{"compound": "GaIn₃SSe₃", "space_group": "#156", "method": "r2SCAN+rVV10", "heat of formation [eV per atom]": -0.67}
{"compound": "S₃SeTe₄Ti₄", "space_group": "#156", "method": "rev-vdW-DF2", "heat of formation [eV per atom]": -1.06}
{"compound": "Al₂LaO₆Y", "space_group": "#121", "method": "SCAN", "remark": "doubtful: it includes the strain energy of another functional's geometry", "heat of formation [eV per atom]": -3.71}
{"compound": "FeMnTa₂", "space_group": "#123", "method": "vdW-DF-C09", "remark": "doubtful: it includes the strain energy of another functional's geometry", "heat of formation [eV per atom]": -0.22}
{"compound": "IInNaP", "space_group": "#160", "method": "DFT-PBEsol", "heat of formation [eV per atom]": -0.58}
{"compound": "AlBiO₄", "space_group": "#113", "method": "SevenNet-0 (machine-learned potential)", "heat of formation [eV per atom]": -1.59}
{"compound": "Cl₅Rb₃Zn", "space_group": "#140", "method": "DFT-PBE", "remark": "doubtful: it includes the strain energy of another functional's geometry", "heat of formation [eV per atom]": -1.76}
{"compound": "Al₃AsInP₃", "space_group": "#8", "method": "PET-OMat-S (machine-learned potential)", "heat of formation [eV per atom]": -0.49}
{"compound": "As₂CaGaLi", "space_group": "#156", "method": "DFT-PBE", "heat of formation [eV per atom]": -0.77}
{"compound": "Mg4CdO5", "space_group": "Immm", "method": "DFT-PBE", "remark": "doubtful: the cell isn't fully relaxed", "heat of formation [eV per atom]": -2.28}
{"compound": "RuNiAl2", "space_group": "Fm-3m", "method": "DFT-PBE", "heat of formation [eV per atom]": -0.67}
{"compound": "CN₂Sr₆Te", "space_group": "#123", "method": "DFT-PBEsol", "heat of formation [eV per atom]": -0.38}